Simulation summary

Q: What does r2SCAN give for interstitial H near the interface of pseudomorphic Si on Si0.75Ge0.25(001) (4.1 Å into the Si0.75Ge0.25 from interface 1, bonded to 2 Si at charge +1, bonded to 1 Si at charge -1) (remark: one site in one model; the same calculation in HSE06 missed its lab check)?
A: The energy of the +1/-1 transition level relative to the valence-band edge of Si₀.₇₅Ge₀.₂₅ is 0.31 eV.